At the r2SCAN+rVV10 level, Rb3CuSe2 (R-3c) shows a modulus of rigidity (G) of 6 GPa and an E-modulus of 16 GPa. At the DFT-r2SCAN level, YMnCo3B (P6/mmm) shows a modulus of rigidity (G) of 45 GPa and an E-modulus of 121 GPa. According to DFT-r2SCAN, triclinic Au1 Hf8 O32 Zr7 (P1) has a modulus of rigidity (G) of 107 GPa and an E-modulus of 275 GPa. According to r2SCAN+rVV10, orthorhombic Ta1 Te5 (Cmcm) has a modulus of rigidity (G) of 12 GPa and an E-modulus of 31 GPa. According to DFT-r2SCAN, vacancy-ordered double perovskite Cs₂SnBr₆ (Fm3̄m) has a modulus of rigidity (G) of 6 GPa and an E-modulus of 16 GPa. At the r2SCAN+rVV10 level, Sc3Sb2Se (Immm) shows a modulus of rigidity (G) of 48 GPa and an E-modulus of 119 GPa. At the DFT-r2SCAN level, hexagonal ordered V₂Ga₀.₅Al₀.₅N (P6̄m2) shows a modulus of rigidity (G) of 124 GPa and an E-modulus of 296 GPa. According to DFT-r2SCAN, layered Li2MnO3 (C2/m) has a modulus of rigidity (G) of 91 GPa and an E-modulus of 220 GPa. According to r2SCAN+rVV10, orthorhombic Cd1 Mg2 Se2 Te1 (Imm2) has a modulus of rigidity (G) of 15 GPa and an E-modulus of 41 GPa. At the r2SCAN+rVV10 level, hexagonal Ca1 O1 S1 Zn1 (P6₃mc) shows a modulus of rigidity (G) of 39 GPa and an E-modulus of 100 GPa. According to DFT-r2SCAN, MgRh6Si3Sb (P-6m2) has a modulus of rigidity (G) of 68 GPa and an E-modulus of 184 GPa. At the DFT-r2SCAN level, orthorhombic Ca1 Ni1 Si2 (Cmcm) shows a modulus of rigidity (G) of 59 GPa and an E-modulus of 149 GPa.